SrSnS3 (Pnma, #62) was studied in hybrid DFT (HSE06), where its calculated least direct gap equals 1.93 eV.
Within DFT (r2SCAN), the (001) surface of ZrPdSi (Pnma, #62) is found to have a surface energy of 2.11 J/m2.
Zr6N5 (C2/m, #12) was studied in DFT-PBEsol, where its energy of formation equals -1.81 eV/atom.
Within DFT (r2SCAN), the (001) surface of Mg8Sn (Cmcm, #63) is found to have a surface energy of 0.52 J/m2.